Simulation summary

1. Nb₃TaLi₄O₁₂ (space group R3), F_O, site 9b at 0.01 0.38 0.47: r2SCAN with HSE06 band edges (remark: further charges may be stable) unpaired electrons (charge +1) 0.00, unpaired electrons (charge 0) 1